A C atom (in CH3Zn; bonded to 3 H and Zn) of reacted ZnMe2 (split into CH3Zn (on Cu) and CH3 (on Cu)) on pristine Cu(111) (adsorbate coverage of 1.14 per nm²) was studied in r2SCAN on r2SCAN+rVV10 geometries (remark: other products may be lower; the hole is probably overscreened in this small cell), where its C Bader charge (core-hole state, incl. hole charge) equals -1.17 e and its core-hole-induced increase in the adsorbate's Bader electron count (overestimates CT) equals 0.69.
Within r2SCAN molecular dynamics, the recoil ejection of TiO from the surface of initially clean TiN(100) surface with O added to a coverage of 1.4 × 10¹⁴ cm⁻² (whole TiO group kicked along the outward surface normal, 5 Ti–N bonds to the surface, group's Ti atom 1.66 Å below the topmost atom, 0.71 nm² cell, 0 K) (remark: not checked against measurements; the threshold for a recoil of one of its atoms alone could be quite different) is found to have a minimum recoil energy for ejection of 7.69 eV and a recoil-threshold to frozen-atom-removal energy ratio of 1.00.
Within r2SCAN+rVV10, a free-standing (001) slab of tetragonal (P42/nmc) ZrO2 with 5 cation layers (bare slab, Miller indices for a 3.6 × 3.6 × 5.2 Å cell) (remark: not checked against measurements; rough) is found to have a singlet-to-triplet excitation energy of 4.7 eV.
Within PBEsol, perovskite-structured CaTiO3 (orthorhombic Pnma film, (110) epitaxy, isotropic in-plane strain -2%) (remark: not checked against measurements) is found to have a strain energy with respect to the stress-free structure of 28.3 meV per formula unit and an average in-plane stress (tensile positive) of -5.5 GPa.